Computed values

r2SCAN meta-GGA predicts that an In atom (bonded to 6 O; 2.77 Å from the defect) at interstitial H (charge -1; as a hydroxyl; nearest metals Ga at 2.5 Å, In at 2.7 Å, In at 2.8 Å, In at 3.0 Å and Ga at 3.0 Å) in amorphous InGaZnO_x (In/Ga/Zn molar ratio 2/3/1) (remark: not checked against measurements; a learned potential made the glass; it may ionize in a larger cell; metals trap two of the electrons, and in HSE06 such forms are almost never as stable as charge +1; without the cell's charged background, about 0.2 eV higher per unit of positive charge; with the core hole its sign may differ) has a ΔE_B(In 1s, initial state) with respect to the pristine-film In average of 0.25 eV and a change in the atom's initial-state In 1s binding energy on introducing the defect of 0.11 eV.
HSE06 hybrid DFT predicts that Ag incorporated on the Si sublattice in 4H-SiC (4H polytype, charge -2, spin 1/2, on the hexagonal site of Si, about C1 symmetry, nucleus: C with 4 Si at 1.87 to 1.90 Å, 2.91 Å from the atom with the most spin) has an A_iso(¹³C) of 12.9 MHz, an anisotropic ¹³C HFC A_aniso (A∥ = A_iso + 2A_aniso) of 5.62 MHz, a Voronoi spin population of the atom of 0.048 electrons, a N_s↑ − N_s↓ in the atom's PAW sphere of 0.003 electrons and a p-projected spin magnetization within the atom's PAW sphere of 0.030 electrons.
ωB97M-V/SMD//B3LYP-D4 gives the second intermediate in the aqueous cleavage of the Si-Si bond of Si(SiH3)F2-SiH3 (a cluster model of silicon) by HF2⁻ (6 further explicit waters, etchant at 1 mol/L, associative path; at this point: adduct) a Si-Si Wiberg bond order (bond to the leaving group) of 0.79, a central Si atomic charge (IAO) of 1.37 e and an IAO charge on the leaving Si of 0.17 e.
DFT (PBEsol) predicts that the band of the Hf-O stretch of O bonded to three Hf and Si (one mode per cell) at the reacting site after the step O-H* + SiCl4 → O-SiCl3* + HCl on hydroxylated monoclinic HfO2(-111), with 2.3 terminal OH and 2.3 bridging OH per nm² (1.3 nm² cell) (remark: not checked against measurements; the product may have lower forms; less sure, as it couples to atoms that were held) has a per-cell infrared absorption intensity for light polarized normal to the surface of 0.4 km/mol.
r2SCAN ΔSCF on r2SCAN+rVV10 geometries predicts that a C atom (in a molecule with no bond to the surface; bonded to 3 H and Si; one of 3 alike) of intact adsorbed SiMe3(OMe) on OH- and H-passivated Si(100)-2×1 (one of each per dimer, OH lining one side of the row and H the other) (surface coverage 0.85 nm⁻²) (remark: not checked against measurements; the surface is metastable, as it has a lower form) has a C 1s CLS relative to the C bound to 3 H and Si in gas-phase SiMe3(OMe) of -0.33 eV, an initial-state part of the C 1s shift (relative to C bonded to 3 H and Si in gaseous SiMe3(OMe)) of 0.63 eV and a final-state (screening) part of the C 1s shift (relative to C bonded to 3 H and Si in gaseous SiMe3(OMe)) of -0.96 eV.
HSE06-D3(BJ)//r2SCAN+rVV10 predicts that the reaction CH3* → CH2* + H* (decomposition of an adsorbed fragment; the group's H moves to a surface N atom that is three or more bonds from its site, and its C atom bonds to a surface In atom that is two bonds from its site) at two bonded surface atoms (In-CH3 and N-H) on otherwise clean InN(11-20) (1.40 nm² cell) (remark: not checked against measurements; its electronic state is in doubt) has a ΔE_r to the product at the lowest-energy site found of -0.34 eV.
HSE06 hybrid DFT predicts that a vacancy–Al defect pair (v_N–Al_Ga) in wurtzite GaN (total spin moment of 1 μB in the +2 charge state and 0 μB in the +1 charge state) (remark: one charge is never the lowest (negative U); the pair isn't bound at some charges; such energies were too low in their lab check) has a vertical transition energy for radiative electron capture, initial charge state +2 of 1.79 eV and a vertical hole photoionization energy of the defect in charge state +2 of 1.43 eV.
r2SCAN meta-GGA predicts that Zn on Ga's site with added H near the interface of Si3N4 on the polar faces of GaN (depth 3.5 Å in the GaN, Ga-polar (0001) face against Si3N4, interface 1) (remark: one site in one model; its depth differs with its charge; not checked against measurements) has a binding energy of H referenced to interstitial H (4.9 Å into GaN), Fermi energy at the VBM of GaN, positive = bound of 1.61 eV, a binding energy (positive if bound) relative to interstitial H 4.9 Å into the GaN, Fermi level at mid-gap of GaN of 1.61 eV and an E_b (positive = bound) vs. H_i at 4.9 Å depth in GaN, E_F = E_CBM of GaN of 1.61 eV.
r2SCAN+rVV10 gives one Ir atom on a free-standing octahedral (1T) TiS2 monolayer missing one S atom from its upper face (transition state for permeation through the layer) a height above the mid-plane of the sheet of 0.40 Å, a net Bader charge of Ir of -0.26 e, a Hirshfeld moment on Ir of 0.36 μB and a spin moment of the whole cell (N↑ − N↓) of 0.98 μB.
rev-vdW-DF2//r2SCAN+rVV10 gives Br-covered Ag(111) at a coverage of 13.9 Br atoms/nm², starting from the clean surface (surface area of 0.86 nm² per cell) (remark: a rebuilt layer, which a real surface needn't reach; r2SCAN+rVV10 missed its lab check on level shifts) a surface work function of 5.74 eV and a work function change upon surface modification of 1.00 eV.
HSE06 on r2SCAN+rVV10 geometries gives the tetragonal (P42/nmc) phase of HfO2 doped with Lu on 6.25% of cation sites, with 1.56% of the O sites vacant for charge compensation (lattice-matched to the polar phase's (001) plane under -2% biaxial strain, own minimum-energy orientation, cation disorder from a single Hf30Lu2O63 SQS) (remark: the same calculation in r2SCAN+rVV10 missed its lab check) an energy relative to the polar orthorhombic Pca2_1 film of 32.1 meV per formula unit.
PBEsol on rescaled r2SCAN geometries gives interstitial O in HfB2 in P6/mmm (most stable site, O next to 1 B, O taken from H2O with release of H2) (remark: not checked against measurements) a solution energy E_sol excluding zero-point energy of 4.49 eV and a solution energy E_sol with r²SCAN ZPE of 4.33 eV.
optB88-vdW//rev-vdW-DF2 gives the O*-mediated conversion of methylcyclopentadienyl (MeCp*) to cyclo[C(CH2)CHCHCHCH]* with formation of OH*, on Ir(100) (remark: not checked against measurements) a reaction energy relative to isolated adsorbed species, without coadsorbate interactions of -0.43 eV.
transition-state theory with Eckart tunneling on ωB97M-V//ωB97X-D3(BJ) predicts that the gas-phase oxidative addition of H2O to MoBr4 to form MoH(OH)Br4 (remark: this method missed its lab check on rates; a lower saddle may exist; needs a change of spin, so may be far slower; another path, which needs no crossing of spins, may set the rate; may be far slower at low pressure) has a log10 of the high-pressure-limit rate constant (cm³ molecule⁻¹ s⁻¹) for the singlet pathway at 100 °C of -44.2, a log10 of the high-pressure-limit rate constant (cm³ molecule⁻¹ s⁻¹) for the singlet pathway at 200 °C of -37.7, a log10 of the high-pressure-limit rate constant (cm³ molecule⁻¹ s⁻¹) for the singlet pathway at 300 °C of -33.4 and a log10 of the high-pressure-limit rate constant (cm³ molecule⁻¹ s⁻¹) for the singlet pathway at 400 °C of -30.3.
r2SCAN meta-GGA predicts that a metal with a share of the trapped electrons at interstitial H (charge -1; with two electrons trapped on metals) in amorphous InGaZnO_x (In/Ga/Zn molar ratio 2/1/2) (remark: such values missed their lab check, which had only other elements; a learned potential made the glass; most sites may ionize in a larger cell; some sites aren't minima in HSE06; most sites include a lasting rearrangement of the glass; most sites are probably less stable than at charge +1) has a ¹¹⁵In NMR quadrupolar coupling magnitude abs(C_Q), averaged over the 9 sites with 5 In–O bonds each of 244 MHz.
r2SCAN+rVV10 gives one Sr atom on free-standing monolayer 1H-MoSe2 with O in place of one Se of the upper face (where it lands from above) (remark: this method missed its lab check) a height above the mid-plane of the sheet of 3.15 Å.
r2SCAN ΔSCF on r2SCAN+rVV10 geometries gives a Co atom (in C12H10Co2O6; bonded to 5 C, and to Al of the surface) of reacted dicobalt hexacarbonyl tert-butylacetylene (rearranged) on pristine AlN (10-10) facet (surface coverage 0.59 nm⁻²) (remark: not checked against measurements; other products may be lower; less sure, as electrons probably drifted into a level that the hole pulls down; less sure for a transition metal in a compound) a core-level Co 2p3/2 binding-energy shift (relative to Co bonded to 5 C and Co in gaseous CCTBA) of -1.03 eV and a final-state (screening) part of the Co 2p3/2 shift (relative to Co bonded to 5 C and Co in gaseous CCTBA) of -1.09 eV.
r2SCAN meta-GGA predicts that C_O-F complex near the a-HfO2/a-InGaZnO4 interface (6.1 Å into the a-InGaZnO4 from interface 1) (remark: one site in one model; shallow levels aren't counted; includes a wider rearrangement of the stack) has an only stable charge state within the gap of amorphous InGaZnO4 of 5 e.
r2SCAN meta-GGA predicts that AlAs in #216 (under equibiaxial tensile strain in the (110) plane, relaxed along the normal) has a tension-positive in-plane direct stress along [001] at the highest stress reached of 14.5 GPa, a normal stress along the in-plane direction transverse to [001] at the highest stress (tensile positive, compressive negative) of 14.0 GPa, a minimum Al–As distance at maximum stress among atoms that are neighbors in the unstrained crystal of 2.53 Å and a maximum Al–As bond length at peak stress (bonds as defined in the unstrained crystal) of 2.91 Å.
r2SCAN+rVV10//rev-vdW-DF2 predicts that the reaction HfH(cyclo[CCHCHCHCH])Cp(NH)Cl* → HfH(cyclo[CCHCHCHCH])Cp(NH)* + Cl* on Hf/N-terminated HfN(100) (remark: the same calculation in rev-vdW-DF2 missed its lab check) has an energy barrier for the surface reaction from the adsorbed initial state of 0.18 eV.
r2SCAN on HSE06 geometries gives Zr on In's site next to interstitial F in bixbyite In2O3 in Ia-3 (charge +1, spin 1/2, on the In site with 6 O at a mean 2.19 Å, about C1 symmetry, nucleus: In with 6 O at 2.09 to 2.23 Å, 2.13 Å from the atom with the most spin) (remark: a lower, rearranged state exists) a quadrupolar coupling constant C_Q of ¹¹⁵In of 130 MHz and a Voronoi spin population of the atom of -0.005 electrons.
PBEsol on r2SCAN geometries predicts that vacancy-assisted Ca migration in Al2Pt in #225 (occupying the Al lattice site, associated with a missing Al atom) (remark: the same calculation in r2SCAN missed its lab check) has a diffusion activation energy at constant vacancy concentration of 0.34 eV.
PBEsol ΔSCF on r2SCAN+rVV10 geometries gives a Hf atom (in C8H24HfN4; bonded to 4 N, and to Cl of the surface) of reacted Hf(NMe2)4 (turned into C8H24ClHfN4 (with Cl from the slab, on Si)) on Si0.5Ge0.5(100)-(2×1), with one Cl on each dimer atom (coverage 0.82 per nm²) (remark: not checked against measurements; one random arrangement of the alloy; other products may be lower; less sure for a transition metal in a compound) a XPS chemical shift of Hf 4f7/2 with respect to Hf bonded to 4 N in TDMAHf vapor of 0.44 eV.
rev-vdW-DF2 predicts that oxygen adatom layer on the RuAl(110) surface exposing both aluminum and ruthenium (in-plane cell area 1.01 nm²) has a surface work function at 1.0 adsorbates/nm² of 5.04 eV, a layer-averaged Bader charge of the adsorbates at a surface density of 1.0 nm⁻² of -1.18 e, a surface work function at 3.9 adsorbates/nm² of 5.42 eV, a layer-averaged Bader charge of the adsorbates at a surface density of 3.9 nm⁻² of -1.46 e, a surface work function at 5.9 adsorbates/nm² of 5.68 eV and a layer-averaged Bader charge of the adsorbates at a surface density of 5.9 nm⁻² of -1.34 e.